Computed values

AgInAl4Se8 [C2], (001) surface, ending in AgAlSe2 over AlSe, from the bulk band edges by HSE06 → conduction band minimum below the vacuum level 5.38 eV
orthorhombic LaZn2GaAl intermetallic [Imm2], (001) face, Zn-terminated, with ZnAl beneath by r2SCAN → E_vac − EF 4.05 eV
CuC3NH4I [P-1], H vacancy, site 2i at 0.27 0.42 0.03 by r²SCAN+rVV10 with HSE06 band edges (remark: further charges may be stable) → no. of unpaired e⁻ (charge 0) 1, no. of unpaired e⁻ (charge -1) 0.00
Zn0.511Mg0.489Se [F-43m], random solid solution by r²SCAN+rVV10 → alloy formation energy relative to the end members 13.9 meV per atom, interaction parameter Ω 0.111 eV per shared site, density 4.27 g/cm³, excess volume over the linear Vegard interpolation between end members 0.0 %
TeO3 [Pnna], (100) surface, ending in 2 O over O, from the bulk band edges by HSE06 → conduction band minimum below the vacuum level 7.87 eV
monoclinic ordered Ga0.75Al0.25N [Cm], (10-1) face, GaAlN2-terminated, with Ga2N2 beneath, from the bulk band edges by HSE06 → ionization potential (IP) 6.46 eV
triclinic C16H20Cl2FeMnN6O2 [P-1], (10-1) face, terminated by 3 H, with H beneath by r²SCAN+rVV10 → Mn magnetic moment (topmost sites, within atomic spheres) 4.26 μB
Ruddlesden–Popper BaLa2In2O7, substitutional nitrogen on the oxygen site, site 8h at 0 0.5 0.11 by HSE06 (remark: further charges may be stable) → ε(+3/+1) − Ev 1.20 eV, Ec − ε(+3/+1) 2.88 eV, ε(+1/0) − Ev 1.34 eV, Ec − ε(+1/0) 2.74 eV, ε(0/-1) − Ev 1.59 eV, Ec − ε(0/-1) 2.49 eV
rhombohedral CoNi3 intermetallic [R-3m], (10-14) face, CoNi3-terminated, with CoNi3 beneath by r2SCAN → E_vac − EF 4.93 eV
orthorhombic MgNi2O3 (magnesium nickel oxide) [Immm], (010) face, MgNi2O3-terminated, with MgNi2O3 beneath by r²SCAN+U → surface energy σ 1.13 J/m2
pyrochlore La2Hf2O7 [Fd-3m], neutral missing hafnium atom, Hf-rich by r2SCAN → unrelaxed defect formation energy 19.29 eV, total magnetic moment change ΔM 2 μB
monoclinic LaSi5 (lanthanum silicide) [C2/m], (010) face, LaSi5-terminated, with LaSi5 beneath by r2SCAN → surface energy σ 1.10 J/m2
Y4C5 [Pbam], (110) surface, ending in C over C and Y by r2SCAN → vertical relaxation of surface carbon (negative towards the centre of the slab) -0.34 Å
In2MoO4(TeO3)2 [P21/c], N on O's site, site 4e at 0.08 0.05 0.33 by DD-RSH-CAM → ε(0/-1) − Ev 2.17 eV, Ec − ε(0/-1) 2.62 eV
orthorhombic La3InO6 (lanthanum indium oxide) [Cmc21], hydrogen interstitial defect by r²SCAN with HSE06 band edges → ε(+1/-1) − Ev 3.15 eV, Ec − ε(+1/-1) 1.13 eV
orthorhombic SrPdGa3 intermetallic [Cmcm], gallium vacancy migration, path: the easiest by r²SCAN on a learned potential's paths → migration barrier Em 0.72 eV
orthorhombic BaGeO3 [P212121], substitutional potassium on the barium site by r²SCAN with HSE06 band edges → no. of unpaired e⁻ (charge +1) 0.00, no. of unpaired e⁻ (charge 0) 1, no. of unpaired e⁻ (charge -1) 0.00
monoclinic MnTiO4 (manganese titanium oxide) [P21/c], (11-1) face, O-terminated, with MnTiO2 beneath by r²SCAN+U → lowest empty surface level below the bottom of the conduction band 0.54 eV, directionally averaged tensile surface stress 1.2 N/m
NaPrO2 [I41/amd], Pr on Na's site, in the growth that favours it most by r²SCAN with HSE06 band edges (remark: further charges may be stable) → formation energy in the +2 charge state with the Fermi level at the valence band maximum -5.86 eV
baddeleyite (ZrO2), substitutional silicon on the zirconium site paired with substitutional magnesium on the zirconium site by HSE06 → E_bind for Mg_Zr[-2] + Si_Zr[0] -> (Mg_Zr-Si_Zr)[-2] (> 0 is attractive) 0.57 eV
tetragonal AgHg2InSe4 (silver mercury indium selenide) [I-42m], (110) face, terminated by a half-occupied layer of Hg2Se2, with AgInSe2 beneath by r²SCAN+rVV10 → surface energy σ 0.41 J/m2
SiO2, migration of the F_O–v_O pair, α-quartz, q = +1 by RPA+ on r²SCAN's orbitals (remark: r2SCAN's barrier changed by +0.31 eV from the smaller supercell to the larger, so it may not be converged in the cell's size; The r2SCAN search in 72 sites also met a path whose top is at only about 4.1 eV; At the highest saddle the closed shell isn't the lowest electronic state; this method missed its lab check) → energy barrier for migration in three dimensions 4.80 eV
cubic Sc2Ni intermetallic [Fd-3m], neutral missing nickel atom, Ni-rich by r2SCAN → unrelaxed defect formation energy 2.28 eV, total magnetic moment change ΔM 0.0 μB
cubic Y2O3 [Ia-3], Al on Y's site next to Zr on Y's site by HSE06 → total magnetic moment in charge state +2 1 μB, total magnetic moment in charge state +1 0 μB, total magnetic moment in charge state 0 1 μB, total magnetic moment in charge state -1 0 μB
orthorhombic CaInAlS4 (calcium indium aluminum sulfide) [Cmcm], (010) face, terminated by 2 S, with InAl beneath by r2SCAN → surface energy σ 0.39 J/m2
rhombohedral AgNO3 [R3c], missing silver atom by r²SCAN with HSE06 band edges (remark: further charges may be stable) → no. of unpaired e⁻ (charge 0) 1, no. of unpaired e⁻ (charge -1) 0.00
monoclinic BiTeSe4 [P2/m] by r²SCAN+rVV10 → layer thickness z_max − z_min from atomic coordinates 3.43 Å, bulk interlayer spacing 6.13 Å, d_min (interlayer, atom to atom) 3.43 Å
orthorhombic La2HfVN5 (lanthanum hafnium vanadium nitride) [Cmc21], (100) face, La2HfVN5-terminated, with La2HfVN5 beneath, from the bulk band edges by HSE06 → ionization potential (IP) 3.88 eV
tetragonal Ca2NiO3Br [P4/nmm] by r²SCAN+U+rVV10 → exfoliation energy 18.2 meV/Å^2, E_exf per atom 18 meV per atom, monolayer DOS at EF 0.15 per eV per atom, band overlap energy of an isolated layer 0.41 eV
rhombohedral SrIr intermetallic [R-3m] by r²SCAN+rVV10 → layer thickness z_max − z_min from atomic coordinates 3.87 Å, relaxation strain of the exfoliated layer 1.1 %, bulk interlayer spacing 8.19 Å, d_min (interlayer, atom to atom) 4.82 Å
rhombohedral InCr3VTe8 (indium chromium vanadium telluride) [R3m], (0001) face, In-terminated, with 4 Te beneath and, on the other side, V-terminated, with 3 Te beneath by r²SCAN+rVV10 → mean surface excess energy per unit area 0.52 J/m2, tensile surface stress averaged over both faces and all in-plane directions -0.8 N/m
SnTa3S6 [P63/mcm], S migration by the vacancy mechanism, path: the easiest that leads in all three directions by r²SCAN on a learned potential's paths → migration energy for three-dimensional diffusion 4.03 eV